Simulation summary

orthorhombic Fe2NiPd (Pmm2) / PBEsol / unit-cell parameter a 2.583 angstrom / cell length b 4.172 angstrom / unit cell dimension c 4.489 angstrom / volumetric mass density 9.502 g cm⁻³ / ⟨d_NN⟩ 2.525 angstrom
Cd4MnO5 (C2/m) / PBE+U / unit-cell parameter a 14.60 angstrom / cell length b 3.338 angstrom / unit cell dimension c 11.10 angstrom / β (conventional cell) 102.1 degrees
trigonal Al3As6BGa2 (P3m1) / PBE / unit-cell parameter a 3.953 angstrom / unit cell dimension c 19.67 angstrom / volumetric mass density 4.248 g cm⁻³ / ⟨d_NN⟩ 2.387 angstrom / smallest first-neighbour distance of aluminum 2.446 angstrom / distance from Al to its farthest first-shell neighbor 2.503 angstrom
monoclinic C4NbWZr2 (C2/m), -1.2% uniaxial deformation along [100] / r2SCAN / unit-cell parameter a 10.59 angstrom / cell length b 3.222 angstrom / unit cell dimension c 5.569 angstrom / volumetric mass density 8.992 g cm⁻³ / ⟨d_NN⟩ 2.240 angstrom / smallest first-neighbour distance of zirconium 2.310 angstrom
monoclinic Al8As5P3 (Pm), -1.2% uniaxial deformation along [001] / PBEsol / unit-cell parameter a 6.880 angstrom / cell length b 3.967 angstrom / unit cell dimension c 12.98 angstrom / volumetric mass density 3.250 g cm⁻³ / ⟨d_NN⟩ 2.399 angstrom / smallest first-neighbour distance of aluminum 2.356 angstrom
monoclinic NbO5Ta (Pm), +2% uniaxial deformation along [001] / LDA / unit-cell parameter a 3.790 angstrom / unit cell dimension c 6.848 angstrom / volumetric mass density 6.303 g cm⁻³ / distance from O to its farthest first-shell neighbor 2.231 angstrom / mean transverse normal strain -0.907 %
hexagonal NbPt6Si6 (P6/mmm), under 10 GPa pressure / PBEsol / unit-cell parameter a 5.325 angstrom / unit cell dimension c 7.639 angstrom / volumetric mass density 12.67 g cm⁻³ / ⟨d_NN⟩ 2.456 angstrom / Nb-site bond length averaged over the 2 nearest neighbours 2.610 angstrom
monoclinic Al5As2In3P2Sb4 (Cm) / PBEsol / unit-cell parameter a 13.99 angstrom / cell length b 8.415 angstrom / unit cell dimension c 10.13 angstrom / volumetric mass density 4.529 g cm⁻³ / ⟨d_NN⟩ 2.518 angstrom / β (conventional cell) 133.6 degrees
simple cubic Bi (Pm-3m) / PBEsol / unit-cell parameter a 3.224 angstrom / volumetric mass density 10.35 g cm⁻³ / ⟨d_NN⟩ 3.224 angstrom; vs experiment: Bi (R-3m): density = 9747 kg/m³ (293 K)
orthorhombic Cd8Eu2Sn3Sr (Pnnm) / PBE+U / unit-cell parameter a 11.02 angstrom / cell length b 14.29 angstrom / unit cell dimension c 4.859 angstrom
2H-lead iodide, ε_biax = -1.5% in the (0001) plane / rev-vdW-DF2 / unit-cell parameter a 4.503 angstrom / unit cell dimension c 7.128 angstrom / volumetric mass density 6.116 g cm⁻³ / ⟨d_NN⟩ 3.241 angstrom / smallest first-neighbour distance of iodine 3.241 angstrom / distance from I to its farthest first-shell neighbor 3.241 angstrom; vs experiment: unstrained PbI2 (CdI2 type, P-3m1): a = 4.555, c = 6.977 Å (298 K); unstrained PbI2 (P-3m1): density = 6.2 g/cm³ (300 K)
cubic Al4MgO8Zn (F-43m) / PBE / unit-cell parameter a 8.172 angstrom / volumetric mass density 3.963 g cm⁻³ / ⟨d_NN⟩ 1.939 angstrom / smallest first-neighbour distance of aluminum 1.932 angstrom / distance from Al to its farthest first-shell neighbor 1.939 angstrom